DFT results

Q: What does HSE06 give for v(Ga) (q = 0) in intermetallic Hf6RuGa2 [P-62m, no. 189] (simulation box of 27 atoms)?
A: The density of states within about 0.4 eV of the Fermi energy is 0.754 states/eV per atom.

Q: What does HSE06 give for Ge8SnSe7 [Pm, no. 6] (intermediate pair) (remark: doubtful: it includes the strain energy of another functional's geometry)?
A: The pair interaction energy (negative = attractive) is -0.025 eV.

Q: What does r2SCAN give for strontium silicide (SrSi6) [Cmcm, no. 63]?
A: The density of states within about 0.4 eV of the Fermi energy is 0.273 states/eV per atom.

Q: What does MACE-MPA-0 (machine-learned potential) give for v(Te) (q = 0) (site 1 of 3) in Cd6STe5 [C222, no. 21] (24-atom cell, chemical potentials of the pure elements)?
A: The defect formation enthalpy ΔHf is 2.3 eV.

Task: estimate the LDA result for Bi substituting for Te in K3TeH [Pm-3m] (1 in 8) (remark: doubtful: differences from other cells or methods may come from unequal k-meshes, smearings or other settings).
Answer: maximum spin magnetic moment on a single atom 0.426 μB

Q: What does MACE-MPA-0 (machine-learned potential) give for YCu4Ga6 [P-6m2]?
A: The bulk modulus K is 84 GPa.

Q: What does PBEsol give for intermetallic TiTaMo3 [Fmm2, no. 42]?
A: The calculated electronic band gap is 0.0 eV.

Task: estimate the MACE-MPA-0 (machine-learned potential) result for a (110)-oriented Y4CN surface [Imma, no. 74] (5.0-Å-thick slab).
Answer: specific surface energy 0.9 J/m^2